DFT results

Formula	Functional	Energy from the start [eV]
Si: the Si(001) surface with 1 Al and 3 N added, structure 9f3c71	PBEsol	-4.65